Computed values

* Mn1 Ni1 O8 P2 [P21/m, monoclinic]: r²SCAN+U single-crystal elastic constant C44 69.5 GPa, single-crystal elastic constant C55 61.1 GPa, single-crystal elastic constant C66 55.7 GPa, single-crystal elastic constant C15 2.7 GPa, single-crystal elastic constant C25 2.8 GPa, single-crystal elastic constant C35 18.8 GPa